{"compound": "otherwise H-covered Ge(001)-2×1", "system": "reaction H* + Cl* → HCl(g) (recombinative desorption) at the two atoms of one dimer (Ge-H and Sn-Cl), 2.56 nm² cell", "method": "transition-state theory on HSE06-D3(BJ)//r2SCAN+rVV10", "remark": "r2SCAN+rVV10 missed its lab check on barriers; the products lie above the transition state", "log10(k/s⁻¹) at 300 °C": -1.6, "log10(k/s⁻¹) at 400 °C": 0.6, "log10(k/s⁻¹) at 500 °C": 2.2}
{"compound": "zirconia (ZrO2)", "space_group": "Pca21", "system": "Ti substituting for Zr (Ti_Zr)", "method": "G0W0 from r2SCAN + r2SCAN relaxation energies", "remark": "less sure for a partly filled d or f shell; the host's gap may be too narrow; not converged with the cell's size; not checked against measurements", "acceptor level (0/-1) above E_v [eV]": 3.94}
{"compound": "a-Ga2O3", "system": "Ga atom (neighbours O at 1.77, 1.86 and 1.92 Å; H at 1.56 Å; nearest metal Ga at 2.94 Å; 1.56 Å from the defect) at an O vacancy holding two H (charge 0; as two H on metals; the missing O was bonded to 4 Ga; nearest metals Ga at 1.8 Å, Ga at 2.1 Å, Ga at 2.2 Å, Ga at 2.3 Å and Ga at 3.2 Å)", "method": "HSE06 ΔSCF on r2SCAN geometries", "remark": "not checked against measurements; a learned potential made the glass", "gallium 2p core-level binding energy minus its mean value in the film without defects [eV]": -0.15}
{"compound": "Si2ON2", "space_group": "Cmc21", "system": "Mn on Si's site, in the growth that favours it most, with chemical potentials relative to the elements of -0.56 eV for Mn and -1.69 eV for Si", "method": "r2SCAN with HSE06 band edges", "remark": "an unsure finite-size correction; not checked against measurements", "defect formation energy ΔH_D,q (q = -3, E_F = E_V) [eV]": 16.59, "defect formation energy ΔH_D,q (q = -4, E_F = E_V) [eV]": 23.52}
{"compound": "Rh atom inserted into amorphous HfSiO4", "system": "q = +1, mean over supercells", "method": "r2SCAN+rVV10 on r2SCAN geometries", "remark": "not checked against measurements; a learned potential made the glass", "effective migration barrier over 10 Å, measured from the lowest site [eV]": 1.17}
{"compound": "Mo (110), bare", "system": "reaction Hf(NEtMe)4 → C12H31HfN4* + H* (by C-H scission; Hf(NEtMe)4 = tetrakis(ethylmethylamido)hafnium), slab cell with a surface area of 1.12 nm²", "method": "r2SCAN+rVV10", "remark": "not checked against measurements", "reaction energy from the separated reactants to the adsorbed products [eV]": -4.16}
{"compound": "single gas-phase pair of neutral Cu and Pb atoms", "system": "for the lowest-energy unrestricted determinant found", "method": "scalar-relativistic r2SCAN", "expectation value of the S² operator with the atoms 0.35 Å apart": 4.76, "expectation value of the S² operator with the atoms 0.4 Å apart": 3.78, "expectation value of the S² operator with the atoms 0.45 Å apart": 0.77, "expectation value of the S² operator with the atoms 0.5 Å apart": 0.76, "expectation value of the S² operator with the atoms 0.6 Å apart": 0.76, "expectation value of the S² operator with the atoms 0.7 Å apart": 0.76}
{"compound": "Ni(iPr-dad)2 adsorbed on Al/Ni-terminated NiAl(110) precovered with 12.2 Al per nm²", "system": "1.64 nm² cell, iPr-dad: 1,4-diisopropyl-1,4-diazabutadiene", "method": "rev-vdW-DF2", "remark": "this method missed its lab check on clean surfaces; it binds differently on the clean surface", "change in adsorption energy relative to the clean surface (positive = weaker binding) [eV]": -0.02}
{"compound": "gaseous Co(tmeda)⁺", "system": "cation of: (tetramethylethylenediamine)cobalt", "method": "ωB97M-V//ωB97X-D3(BJ)", "multiplicity of the most stable spin state": 3}
{"compound": "nitrided SiO2 on Si(001)", "system": "Si dangling bond (backed by three Si, a model of the Pb1 centre) with added F near the interface, 0.6 Å into the Si from interface 2", "method": "HSE06", "remark": "one site in one model; the site was built around H, so may be tight; a lower structure may be missing; not checked against measurements", "defect binding energy (positive if binding is favorable) relative to F_i placed 8.7 Å inside the Si, with the Fermi energy at the VBM of Si [eV]": 2.56, "binding energy with respect to the fluorine interstitial 8.7 Å deep in the silicon (positive when bound) for a Fermi level in the middle of the silicon band gap [eV]": 3.12, "binding energy with respect to the fluorine interstitial 8.7 Å deep in the silicon (positive when bound) for a Fermi level at the silicon conduction band edge [eV]": 2.85}
{"compound": "cleavage of hydrogen from surface-bound CNH, with CN and H both staying adsorbed, on CoSi2(111) terminated by silicon", "method": "harmonic transition-state theory on optB88-vdW//rev-vdW-DF2", "remark": "the same calculation in rev-vdW-DF2 missed its lab check on barriers", "log10 k_f(200 °C) in s⁻¹": -0.2, "log10 k_f(300 °C) in s⁻¹": 1.9, "log10 k_f(400 °C) in s⁻¹": 3.4, "log10(k_rev/s⁻¹) at 300 °C, per site at unit coverages": 2.6}
{"compound": "CO⁺ + Fe(CO)3(NH3) + 2e⁻ fragmentation channel of gas-phase Fe(CO)4(NH3) under electron impact", "method": "r2SCAN-D4//ωB97X-D3(BJ)", "remark": "not checked against measurements; the double hybrid and the other functionals disagree", "thermodynamic threshold energy at 0 K [eV]": 15.30}
{"compound": "transition state in the aqueous cleavage of the Si-C bond of Si(CH2SiH3)2(OH)-CH2SiH3 (a cluster model of SiC or SiCO) by water", "system": "3 further explicit waters, in pure water, direct path with no adduct; at this point: Si-O forms, Si-C breaks and H transfer", "method": "B3LYP-D4/C-PCM", "internuclear distance of the scissile Si–C bond to the leaving group [Å]": 2.735, "imaginary frequency magnitude [cm-1]": 380, "length of the forming Si–O bond [Å]": 1.790, "∠(forming bond, bond to LG) [°]": 166}
{"compound": "Cu2O(100) model of the Cu native oxide, with 5.6 bridging OH sites per nm²", "system": "reaction C2H5O* + H2 → EtOH + H* at a full inhibitor layer of ethanol (bound by EtOH + OH* → C2H5O* + H2O; 5.6 per nm²), 10 Pa gas pressure, 1.43 nm² cell", "method": "transition-state theory on HSE06-D3(BJ)//r2SCAN+rVV10", "remark": "r2SCAN+rVV10 missed its lab check on layers' densities and losses", "Arrhenius activation energy for reaction from the adsorbed state (250 °C) [eV]": 1.17, "log10 of the surface reaction rate constant relative to the adsorbed state, k in s⁻¹, T = 250 °C": -1.9, "decadic logarithm of the reverse reaction rate constant, k in s⁻¹, at 250 °C": 8.6, "log10 of the reaction probability at 250 °C": -13.8}
{"compound": "partially F-terminated AlN(0001) (three F to every four top Al atoms)", "system": "surface Al atom (bonded to 3 N and 2 F; 1.7 Å below the adsorbate-free surface's top heavy atom) beside reacted SiCl4 (split into Cl3Si (on F) and Cl (on Al)), coverage 1.00 × 10¹⁴ cm⁻²", "method": "r2SCAN ΔSCF on r2SCAN+rVV10 geometries", "remark": "its lab check passed, but had no case like this; the slab has an unscreened polarization field; the slab's own field lowers the top's lines by roughly 0.55 eV against the substrate's; other products may be lower", "Al 2p3/2 binding energy shift relative to the substrate peak [eV]": 0.92, "initial-state term of ΔE_B(Al 2p3/2) relative to the substrate line [eV]": 0.63}
{"compound": "gas-phase reaction IrH(PF3)4 → IrH(PF3)3 + PF3", "method": "RPBE//PBE0-D3(BJ)", "remark": "not checked against measurements", "reaction enthalpy at 298 K [kJ mol⁻¹]": 104.2}
{"compound": "gaseous TiCp2Cl⁺", "system": "singlet, cation of: chlorobis(cyclopentadienyl)titanium", "method": "ωB97X-D3(BJ)", "Ti Hirshfeld charge [e]": 0.46, "Hirshfeld charge of each Cp ring [e]": 0.34, "Cl Hirshfeld charge [e]": -0.14}
{"compound": "non-crystalline HfO2 with 6.7 surface OH groups per square nanometer", "system": "reaction C2H5O* + H* → EtOH at a full inhibitor layer of ethanol (bound by EtOH + OH* → C2H5O* + H2O; 5.9 per nm²), slab cell with a surface area of 1.19 nm²", "method": "transition-state theory on HSE06-D3(BJ)//r2SCAN+rVV10", "remark": "r2SCAN+rVV10 missed its lab check on layers' densities and losses; one patch of a glass that a learned potential made; the loss may only thin the layer", "log₁₀ of the net reaction rate per surface site (s⁻¹) at 150 °C, side reactions ignored": 6.2, "log₁₀ of the net reaction rate per surface site (s⁻¹) at 250 °C, side reactions ignored": 8.4, "log₁₀ of the net reaction rate per surface site (s⁻¹) at 350 °C, side reactions ignored": 9.5, "log₁₀ of the net reaction rate per surface site (s⁻¹) at 450 °C, side reactions ignored": 10.2}
{"compound": "amorphous multicomponent oxide with In, Ga and Zn cations in a mole ratio of 1:3:6", "system": "In atom (bonded to 5 O; 3.12 Å from the defect) at an O vacancy holding two H (charge 0; as two H on metals; the missing O was bonded to 1 In, 1 Ga and 1 Zn; nearest metals Ga at 2.2 Å, Zn at 2.2 Å, In at 2.3 Å, Zn at 3.3 Å and Zn at 3.5 Å)", "method": "r2SCAN", "remark": "such values missed their lab check, which had only other elements; a learned potential made the glass", "quadrupole coupling constant C_Q of ¹¹⁵In [MHz]": 274, "asymmetry parameter η of the electric field gradient tensor": 0.33}
{"compound": "gas-phase reaction Sn(NMe2)(OiPr)3 → Sn(OiPr)3 + NMe2", "method": "a collision-limit estimate on ωB97M-V//PBE0-D3(BJ)", "remark": "not checked against measurements", "maximum possible log10 k∞ at 200 °C, k∞ in s⁻¹": -7.6, "maximum possible log10 k∞ at 300 °C, k∞ in s⁻¹": -2.8, "maximum possible log10 k∞ at 400 °C, k∞ in s⁻¹": 0.5}
{"compound": "niobium monosulfide (NbS)", "space_group": "P-6m2", "system": "orientation-averaged, single crystal, diffuse surface scattering (p = 0)", "method": "RPBE + a Boltzmann size-effect model", "remark": "not checked against measurements; its bulk resistivity comes from a calculation that missed its lab check", "thin-film resistivity at 295 K and 5 nm thickness [μΩ-cm]": 29.7, "thin-film resistivity at 295 K and 10 nm thickness [μΩ-cm]": 25.4, "thin-film resistivity at 295 K and 20 nm thickness [μΩ-cm]": 23.3, "thin-film resistivity at 295 K and 50 nm thickness [μΩ-cm]": 22.2}
{"compound": "gas-phase oxidative addition of CH4 to PtCl2(CO) to form PtH(CH3)Cl2(CO)", "method": "ωB97X-D3(BJ)", "remark": "a species has a lower, rearranged form", "entropy of reaction at 298 K and 1 bar [J/(mol K)]": -129.6, "vibrational zero-point term in Δ_rH [kJ mol⁻¹]": 0.0}
{"compound": "gas-phase reaction InCl2(NMe2) → InHCl2 + MeN=CH2", "method": "r2SCAN-D4//PBE0-D3(BJ)", "remark": "not checked against measurements", "one-step enthalpic barrier at 298 K [kJ mol⁻¹]": 148.6}
{"compound": "F-43m SiGe host with nitrogen incorporated at 1.56% of the silicon lattice positions (3.7×10²⁰ cm⁻³)", "system": "ordered alloy, periodically repeated neutral dopants, lattice constants fixed at the undoped r2SCAN values, no SOC", "method": "LAK on r2SCAN geometries", "remark": "not checked against measurements", "doping-induced shift of the lowest level of the split conduction band edge [eV]": 0.020, "spectral weight of the lowest level of the split conduction band edge [%]": 83, "doping-induced energy shift of the second level from the bottom of the split CB edge manifold [eV]": 0.118, "spectral weight of the second-lowest level of the split conduction band edge [%]": 11}
{"compound": "the gas-phase reaction Sn(OEt)4 + H2S → Sn(OEt)3(SH) + EtOH", "method": "PBE0-D3(BJ)", "remark": "not checked against measurements; the barrier from the reactants' complex may be much higher", "single-step enthalpy barrier at 298 K from separated reactants [kJ mol⁻¹]": -10.9, "activation entropy at 298 K and 1 bar for a single step, relative to separated reactants [J/(mol K)]": -167}
{"compound": "monoclinic (P21/c) ZrO2 with In on 6.25% of the cation sites and compensating vacancies on 1.56% of the O sites", "system": "clamped to the polar phase's (001) plane at -2% biaxial strain, in its own lowest orientation, one quasi-random Zr30In2O63 cell", "method": "r2SCAN+rVV10", "remark": "not checked against measurements", "mean static dielectric constant at fixed strain": 18.5, "static relative permittivity perpendicular to the film plane, strain held fixed, long axis along the normal and twofold axis lying in the plane": 15.9, "⟨ε_∞⟩": 4.86, "minimum principal value of the static relative permittivity tensor at fixed strain": 15.6, "ε_2^S (static, ε_1^S ≤ ε_2^S ≤ ε_3^S, principal values)": 19.4, "highest principal component of the static clamped-strain permittivity": 20.4}
{"compound": "Ti-for-Cu substitution at the (101)[010] symmetric tilt grain boundary in the θ phase CuAl2", "system": "Γ = 1/0.92 atoms/nm²", "method": "PBEsol", "remark": "not checked against measurements; a lower structure of the clean boundary exists", "Rice-Wang embrittlement energy per solute atom, signed negative for embrittlers and positive for cohesion enhancers, solute not redistributed after cleavage [eV]": -0.06}
{"compound": "InGaZnO4 in a low-density amorphous state at 5.24 g/cm³", "system": "Zn atom (bonded to 3 O; to 4 O without the defect; 2.66 Å from the defect) at an O vacancy (charge 0; the missing O was bonded to 1 In and 3 Zn; nearest metals Zn at 1.8 Å, In at 1.9 Å, Zn at 2.3 Å and Zn at 2.7 Å)", "method": "r2SCAN", "remark": "such values missed their lab check; a learned potential made the glass", "electric quadrupole interaction constant C_Q(⁶⁷Zn) [MHz]": 60.0, "asymmetry parameter η of the electric field gradient tensor": 0.26}
{"compound": "the reaction SiH2Cl2* → SiH2Cl* + Cl* on Si-terminated TaSi2(10-12)", "method": "harmonic transition-state theory on r2SCAN+rVV10//rev-vdW-DF2", "remark": "the same calculation in rev-vdW-DF2 missed its lab check on barriers", "log10 k_f(200 °C) in s⁻¹": 10.1, "log10 k_f(300 °C) in s⁻¹": 10.6, "log10 k_f(400 °C) in s⁻¹": 10.9, "log10(k_rev/s⁻¹) at 300 °C, per site at unit coverages": 4.3, "common logarithm of the reaction probability per molecule striking the surface from the gas at 300 °C": 0.0}
{"compound": "uptake of one C2H6O2 molecule by [Hf(OH)4(H2O)2](aq) to produce [Hf(C2H5O2)(OH)3(H2O)](aq) with loss of 2 H2O", "system": "ligand, in any protonation state: ethylene glycol", "method": "PBE0-D3(BJ)/SMD//B3LYP-D4 with 12 explicit outer waters", "remark": "not checked against measurements, and ωB97M-V/SMD's mean absolute error on binding constants is 1.8 log units", "log K at 25 °C": 2.8}
{"compound": "attack of HF2⁻ on Si(OH)3-CH2SiH3 (a cluster representing SiC or SiCO) with Si–C cleavage in water", "system": "no further explicit waters, etchant at 1 mol/L, associative path", "method": "PBE0-D3(BJ)/SMD//B3LYP-D4", "remark": "this method missed its lab check; B3LYP-D4 and ωB97M-V disagree, so the saddle may be misplaced; with so few waters the separated reactants lie too high, so the etchant seems too reactive", "maximum Gibbs energy rise from the reactants or any minimum to a later transition state at 25 °C [kJ mol⁻¹]": 124.5, "lg(k/s⁻¹) per bond from Eyring theory at 25 °C and c(etchant) = 1 mol/L": -9.0}
{"compound": "Al7BN8", "space_group": "Cm", "system": "Ti on Al's site, an ordered alloy, on the 4b site with 4 N neighbours at a mean 1.90 Å", "method": "DD-RSH-CAM", "remark": "this method missed its lab check on levels", "zero-phonon line for hole capture in charge state 0 [eV]": 3.51, "Franck-Condon shift d_FC for capture of a hole by a center of charge 0 [eV]": 0.94, "mean phonon energy of the q → q + 1 hole-capture transition with q = 0 [meV]": 90, "S (Huang–Rhys, lower bound) for h⁺ capture at q = 0": 10.4, "classical barrier height E_b for nonradiative h⁺ capture at q = 0 [eV]": 1.76, "PL band maximum ħω_max for radiative capture of a VBM hole in charge state 0 [eV]": 2.57}